Ta segregated to the Σ3 (111)[1-10] symmetric tilt GB in body-centred cubic Mo (Mo-site substitution, solute areal density 1.45 nm⁻²) was studied in r2SCAN + Landauer transport (remark: this method missed its lab check on pure metals' clean boundaries; the solute hardly binds there; the solute's site lies off the boundary plane; may not be converged), where its change in specific resistance relative to the clean grain boundary equals 0.002 fΩ m², its specific resistance (resistance × area) equals 0.789 fΩ m², its average probability of electron reflection equals 48.8 % and its Landauer conductance per unit area equals 0.6190 ×10¹⁵ S/m². Within a collision-limit estimate on ωB97M(2)//PBE0-D3(BJ), the gas-phase reaction Cr(CO)5(CNMe) → Cr(CO)4(CNMe) + CO (CNMe: methyl isocyanide) (remark: not checked against measurements) is found to have a log10 of an upper bound on the high-pressure rate constant in s⁻¹ at 200 °C of -0.9, a log10 of an upper bound on the high-pressure rate constant in s⁻¹ at 300 °C of 2.7 and a log10 of an upper bound on the high-pressure rate constant in s⁻¹ at 400 °C of 5.2.